{"compound": "reaction Ir(C2H4)2(Cp)* → Ir(C2H4)(Cp)* + C2H4* on Ir(111) precovered with 5.0 O per nm²", "system": "supercell area of 1.61 nm²", "method": "harmonic transition-state theory on RPBE//rev-vdW-DF2", "remark": "any barrier to entering the layer is left out; may be too fast, as any rise to the separated fragments isn't counted", "log10 of the reaction probability per collision from the gas (300 °C, if the layer doesn't block it)": -19.1}
{"compound": "ScAl7N8", "space_group": "Cm", "system": "vanadium (V, which isn't a vacancy) on Sc's site, an ordered alloy", "method": "HSE06", "remark": "less sure for a partly filled d or f shell; the host's gap may be too narrow; this method missed its lab check", "transition level above valence band (+2/+1) [eV]": 1.62, "transition level below conduction band (+2/+1) [eV]": 3.72, "transition level above valence band (+1/0) [eV]": 2.59, "transition level below conduction band (+1/0) [eV]": 2.76, "transition level above valence band (0/-1) [eV]": 4.92, "transition level below conduction band (0/-1) [eV]": 0.42}
{"compound": "B4 C4 Nb7", "space_group": "Immm, no. 71", "system": "relaxed using the r2SCAN functional, a the shortest axis and c the longest", "method": "LAK", "ballistic conductance per area (across the (001) plane) [×10¹⁵ S/m²]": 0.158, "ballistic conductance per area (across the (100) plane) [×10¹⁵ S/m²]": 0.473, "ballistic conductance per area (across the (010) plane) [×10¹⁵ S/m²]": 0.422, "ballistic conductance per area (across the (110) plane) [×10¹⁵ S/m²]": 0.431, "ballistic conductance per area (across the (101) plane) [×10¹⁵ S/m²]": 0.471, "ballistic conductance per area (across the (011) plane) [×10¹⁵ S/m²]": 0.421}
{"compound": "w-AlN", "system": "C atom occupying an Al lattice site, total magnetization (μB): 0 for q = +1, 1 for q = 0", "method": "r2SCAN", "mass-weighted displacement ΔQ between the charge states (+1/0) [amu^½ Å]": 3.56, "largest displacement of an atom between the charge states (+1/0) [Å]": 0.60}
{"compound": "β-Si3N4(0001) with 6.0 F and 6.0 NH per nm²", "system": "one impact of a neutral 25 eV Ar atom, incident along the normal, on a line that passes 0.15 Å from H 0.7 Å above the top and 0.52 Å from N 0.2 Å below the top, slab at 0 K, at the moment of the greatest force on the projectile", "method": "r2SCAN molecular dynamics", "remark": "the slab is thin for this impact; one trajectory, not a mean", "depth of the projectile (below the host's highest atom, negative above it) [Å]": -1.06}
{"compound": "gas-phase ligand exchange between Ti(CH3)I3 and Al(CH3)3 to form Ti(CH3)2I2 and Al(CH3)2I", "method": "ωB97X-D3(BJ)", "reaction entropy at 298 K and 1 bar [J/(mol K)]": 20.6, "zero-point contribution to the reaction enthalpy [kJ/mol]": -1.5}
{"compound": "O2 on fluorinated cubic bixbyite Y2O3(111) at 9.3 F nm⁻²", "system": "molecular adsorbate, areal density 0.52 nm⁻²", "method": "RPBE-D3//r2SCAN+rVV10", "remark": "not checked against measurements; one of several forms of this termination", "adsorption energy (negative if bound) [eV]": -0.05}
{"compound": "Cl loss from Ti(CH3)Cl3* to form Ti(CH3)Cl2* and Cl* on the Si-terminated (111) facet of C54-type TiSi2 already bearing 5.9 I adatoms per nm²", "system": "supercell area of 1.36 nm²", "method": "rev-vdW-DF2", "remark": "the layer has a lower arrangement that the search missed", "Ti-Cl distance in the transition state (breaking bond) [Å]": 3.20, "magnitude of the transition state's imaginary frequency (rigid slab) [cm-1]": 6, "net Bader charge on the adsorbate in the transition state [e]": -0.31, "zero-point correction to the forward barrier [eV]": 0.00}
{"compound": "NO adlayer on the Al/Cu-terminated (101) surface of θ-CuAl2", "system": "supercell area of 1.41 nm²", "method": "RPBE//rev-vdW-DF2", "remark": "not checked against measurements; at best metastable in rev-vdW-DF2", "mean adsorption energy per adsorbate (negative if bound) (0.7 per nm²) [eV]": -2.15}
{"compound": "perovskite SrZrO3 with 2 Hf for Zr in 8 formula units", "system": "one quasi-random cell, stress-free, space group P21/m, pseudocubic axes a ≤ b ≤ c", "method": "PBEsol", "remark": "the same calculation in r2SCAN+rVV10 missed its lab check; its force constants are noisier than usual", "soft-mode frequency along a [cm-1]": 104, "soft-mode frequency along b [cm-1]": 141, "soft-mode frequency along c [cm-1]": 141, "soft-mode share of the ionic permittivity along a": 0.11, "soft-mode share of the ionic permittivity along b": 0.12, "soft-mode share of the ionic permittivity along c": 0.12}
{"compound": "diamond-cubic Ge", "system": "S-vacancy complex, ground-state structure at each charge state q", "method": "r2SCAN", "remark": "the spin is unsure; one charge would lose its carrier to a band", "transition level above valence band (+1/0) [eV]": -0.09, "pressure coefficient of the transition level's height above the valence band (+1/0) [meV/GPa]": -5, "pressure coefficient of the transition level's depth below the conduction band (+1/0) [meV/GPa]": 52}
{"compound": "reaction Rh(EtCp)(cod)* + O* → Rh(cyclo[CCH2CH2CHCHCH2CH2CH])(EtCp)* + OH* on Rh(100)", "system": "cod: 1,5-cyclooctadiene", "method": "optB88-vdW//rev-vdW-DF2", "remark": "the same calculation in rev-vdW-DF2 missed its lab check; an adsorbed state has a lower form, perhaps behind a barrier", "activation barrier from the separately adsorbed reactants [eV]": 1.07}
{"compound": "alpha-GaN", "system": "defect pair of an Al atom occupying a Ga lattice site and a Mn atom occupying a Ga lattice site, charge +1, spin 3/2, about C1 symmetry, nucleus: Ga with 4 N at 1.93 to 2.00 Å, 3.22 Å from the atom with the most spin", "method": "PBEsol on HSE06 geometries", "quadrupole coupling eQVzz/h of ⁶⁹Ga [MHz]": 14.4, "net spin on the atom (in its Voronoi cell) [electrons]": 0.015}
{"compound": "Al_2 cluster on monolayer MoSe2", "system": "lowest total energy among the structures sampled, no cluster-surface reaction", "method": "r2SCAN+rVV10", "remark": "this method missed its lab check", "binding energy per atom against isolated adatoms (positive if bound) [eV]": 0.19, "energy to detach one atom as an isolated adatom [eV]": 0.38, "energy per atom relative to the bulk metal [eV]": 2.16, "binding energy per atom against free atoms (positive if bound) [eV]": 1.58}
{"compound": "bare m-HfO2(-111) surface", "system": "Cl atom (in Cl3Ti; bonded to Ti) of the adsorbed product of the step TiCl3* → TiCl2* + Cl* (earlier: TiCl4 dissociates at its bond to Cl), at a coverage of 0.76/nm²", "method": "r2SCAN+rVV10", "remark": "the product may have lower forms", "bond length Cl-Ti [Å]": 2.21, "height above the adsorbate-free surface's top heavy atom [Å]": 3.4}
{"compound": "5-atom manganese cluster supported on bare β-Mo2N(001)", "system": "no reaction with the surface", "method": "r2SCAN+rVV10", "remark": "this method missed its lab check; rests on an intact structure that is metastable against reacting with the surface; the slab's magnetism may be an artefact", "energy of the heaped or upright form less the flat-lying form [eV]": 0.68}
{"compound": "a 3-atom Sb cluster on TiN(111), with a full layer of F in the places of the next N", "system": "lowest heaped or upright form", "method": "r2SCAN+rVV10", "remark": "an idealized termination", "shortest Sb-Sb distance within the cluster [Å]": 2.70, "shortest distance to a surface F atom [Å]": 3.51, "net Bader charge on the cluster [e]": 0.07, "net Hirshfeld spin moment on the cluster [μB]": 0.9, "adhesion energy against the free cluster frozen in this shape (positive if bound) [eV]": 0.38}
{"compound": "alpha-Al2O3", "space_group": "R-3c, no. 167", "system": "Be atom occupying an Al lattice site, total magnetization (μB): 1 for q = 0, 0 for q = -1", "method": "DD-r2SCAN", "remark": "such barriers missed their lab check, and real ones can be far lower", "Marcus capture barrier (hole capture at charge -1) [eV]": 0.06}
{"compound": "amorphous InGaO_x (In/Ga = 2/1)", "system": "O atom (bonded to 1 In and 3 Ga; to 3 Ga without the defect; 3.87 Å from the defect) at an O vacancy holding two H (charge 0; as two H on metals; the missing O was bonded to 2 In and 2 Ga; nearest metals In at 1.9 Å, Ga at 2.1 Å, In at 2.1 Å, Ga at 2.9 Å and Ga at 3.4 Å)", "method": "HSE06 on r2SCAN geometries", "remark": "such values missed their lab check; a learned potential made the glass; includes a lasting rearrangement of the glass", "quadrupole coupling C_Q of ¹⁷O [MHz]": 3.45}
{"compound": "Al3 Sc1", "space_group": "Pm-3m, no. 221", "system": "L1₂, sheared along [001] on (110), normal and other shear stresses relaxed", "method": "PBEsol", "remark": "not checked against measurements; in r2SCAN an instability sets in before the peak", "engineering shear strain at the peak stress [%]": 36.8}
{"compound": "rutile TiO2", "space_group": "P4_2/mnm, no. 136", "system": "Cr atom occupying a Ti lattice site, total magnetization (μB): 2 for q = 0, 3 for q = -1", "method": "HISS", "remark": "depends on the cell's size; this method missed its lab check", "transition level above valence band (0/-1) [eV]": 1.08, "transition level below conduction band (0/-1) [eV]": 3.07}
{"compound": "fragmentation of an isolated Nb(CF3)Cl4 molecule into NbCl4⁻ and CF3 upon electron attachment", "method": "ωB97M-V//ωB97X-D3(BJ)", "remark": "not checked against measurements", "thermochemical threshold energy at 0 K [eV]": -1.28}
{"compound": "non-crystalline In–Ga–Zn oxide with [In]:[Ga]:[Zn] = 2:1:3", "system": "In atom (neighbours O at 2.15, 2.18, 2.20 and 2.21 Å; H at 1.74 Å; nearest metal Zn at 3.00 Å; 1.74 Å from the defect) at an O vacancy holding two H (charge 0; as two H on metals; the missing O was bonded to 4 In; nearest metals In at 2.2 Å, In at 2.3 Å, In at 2.4 Å, In at 2.8 Å and Zn at 3.0 Å)", "method": "r2SCAN", "remark": "not checked against measurements; a learned potential made the glass; with the core hole its sign may differ", "initial-state In 1s binding-energy shift (relative to its element's mean in the defect-free film) [eV]": 0.17, "initial-state In 1s binding-energy shift (relative to the same atom without the defect) [eV]": 0.33}
{"compound": "amorphous SiO2 with 1.4 free OH per nm²", "system": "reaction Si* + 4 Hhfac(g) → Si vacancy holding 4 H + Si(hfac)4(g) at a top Si atom (originally bonded to 4 O), 1.45 nm² cell", "method": "HSE06-D3(BJ)//r2SCAN+rVV10", "remark": "r2SCAN+rVV10 missed its lab check on which materials etch; a state may be metastable; another Si also takes a fifth neighbour, which the equation doesn't show; one patch of a glass that a learned potential made; the site is in a strained three-membered ring; the surface is metastable, as it has a lower form", "overall reaction energy per atom removed [eV]": -1.20}